Calculated properties

| formula | case | theory | remark | result |
|---|---|---|---|---|
| low-density amorphous InGaZnO<sub>4</sub> (5.24 g/cm³) | O atom (bonded to 1 In, 1 Ga and 1 Zn; 3.53 Å from the defect) at an O vacancy holding two H (charge +2; as one H on metal and a hydroxyl; the missing O was bonded to 2 Ga and 2 Zn; nearest metals Ga at 1.8 Å, Ga at 1.9 Å, Zn at 2.6 Å, Zn at 3.4 Å and Zn at 3.6 Å) | DFT-r2SCAN | such values missed their lab check; a learned potential made the glass; includes a lasting rearrangement of the glass | quadrupole coupling C_Q of ¹⁷O 4.42 MHz; field-gradient asymmetry η 0.27 |
| In-Ga-Zn oxide (amorphous, 3:1:2 metal atomic ratio) | O atom (bonded to 1 In, 1 Ga and 1 Zn; 2.55 Å from the defect) at an O vacancy (charge +2; the missing O was bonded to 3 In and 1 Zn; nearest metals In at 2.4 Å, In at 2.4 Å, In at 2.4 Å, Zn at 2.9 Å and In at 3.2 Å) | HSE06 on r²SCAN geometries | such values missed their lab check; a learned potential made the glass | quadrupole coupling C_Q of ¹⁷O 5.49 MHz |